When the neutral Cu<sub>Al</sub> defect (14-fold site) in orthorhombic Al<sub>2</sub>CuIr (space group Cmme) (32-atom host supercell, chemical potentials taken from the elemental phases) is calculated with HSE06 (remark: doubtful: it includes the strain energy of another functional's geometry), the E<sub>f</sub> is 1.57 eV.